compound; symmetry; method; remark; longitudinal wave velocity of the polycrystalline aggregate [km/s]; shear sound speed (polycrystalline) [km/s]; Debye characteristic temperature from elastic data [K]; measured
ordered Mo0.5W2.5Si; P-4m2, tetragonal; GGA-PBEsol; -; 5.673; 3.119; 423.1; -
LaYFe2CSi2; Cm, monoclinic; HSE; -; 5.915; 3.510; 457.4; -
B4AsP3; P-43m; MACE-MPA-0 (machine-learned potential); -; 9.251; 5.282; 760.1; -
Pt3Ni7; C2/m, monoclinic; GGA-PBEsol; -; 5.223; 2.717; 396.3; -
WPt12; Im-3, cubic; EAM (force field); -; 3.823; 1.583; 210.8; -
CoNiCu2; P3m1, trigonal; r²SCAN; -; 5.565; 2.831; 423.8; -
Fe2Pt3Ni4; C2/m, monoclinic; r²SCAN; -; 4.821; 2.357; 338.4; -
Ba2ZrTaO6; Fm-3m, cubic; HSE; -; 6.353; 3.532; 484.0; -
ordered In0.25Al0.25Ga0.5P0.75Sb0.25; Pm, monoclinic; r²SCAN; -; 5.423; 3.103; 357.6; -
ordered In0.6Al0.3Ga0.1P0.2As0.8; C2, monoclinic; MACE-MPA-0 (machine-learned potential); -; 4.553; 2.367; 264.8; -
L12 Ni3Ge; Pm-3m; MACE-MPA-0 (machine-learned potential); -; 5.771; 3.050; 450.6; -
KTi3O6; P2_1/m, monoclinic; GGA-PBEsol; -; 6.659; 3.654; 532.1; -
K2NaIrH6; Fm-3m, cubic; SevenNet-l3i5 (machine-learned potential); -; 3.923; 2.141; 299.8; -
Fe4PdNi7; P-1, triclinic; GGA-PBEsol; -; 5.989; 3.113; 465.2; -
CoSi; R-3m, rhombohedral; PET-OMat-S (machine-learned potential); -; 6.113; 2.353; 359.4; CoSi (B20, P213): Debye temperature 625 K (from elastic constants)
CaCu3Ge4O12; Im-3, cubic; MACE-MPA-0 (machine-learned potential); -; 7.383; 4.201; 647.8; -
ZrNbMo2Cr4C4; I4mm, tetragonal; GGA-PBEsol; -; 7.908; 4.484; 662.0; -
TiCu2Ni3; Imm2, orthorhombic; HSE; -; 5.711; 2.895; 423.1; -
Rb2MnI6; Fm-3m; PET-OMat-S (machine-learned potential); -; 1.846; 1.090; 103.3; -
ordered RuPdSb0.75As0.25; P-43m, cubic; GGA-PBEsol; -; 4.939; 2.307; 297.7; -
Na3VBr6; C2, monoclinic; GGA-PBEsol; -; 2.438; 1.413; 152.6; -
MgAgP; F-43m; PET-OMat-S (machine-learned potential); -; 4.593; 2.611; 322.6; -
Cu3NiTe2Se2; Cmm2, orthorhombic; GGA-PBEsol; -; 2.696; 1.406; 170.7; -
ordered Ta0.25Nb0.75NO; C2, monoclinic; GGA-PBEsol; -; 6.795; 3.233; 460.4; -
Se; Pm-3m, cubic; PET-MAD-S 1.6 (machine-learned potential); -; 4.061; 1.737; 207.5; "Se (amorphous): longitudinal speed of sound 1.84 km/s (ultrasonic), transverse speed of sound 0.96 km/s (290 K); Se (phase not stated): Debye temperature 150 K (low-temperature value)"
BaMnIn3; Pm-3m, cubic; HSE; doubtful; 2.239; 1.644; 171.9; -
VCr2Mn; F-43m, cubic; SevenNet-l3i5 (machine-learned potential); -; 6.790; 2.842; 421.3; -
TaWCr2; Fm-3m, cubic; MACE-MPA-0 (machine-learned potential); -; 5.401; 2.473; 341.1; -
Mg2Cd4Y3Ag3; Imm2, orthorhombic; GGA-PBEsol; -; 3.820; 1.922; 233.1; -
Ta5NbSi4; P4/m; GGA-PBEsol; -; 5.669; 3.192; 424.1; -
YLuNi2In4; Amm2, orthorhombic; GGA-PBEsol; -; 4.177; 2.265; 278.4; -
Ti6PdSb; Pm-3, cubic; PET-OMat-S (machine-learned potential); -; 5.581; 2.945; 381.7; -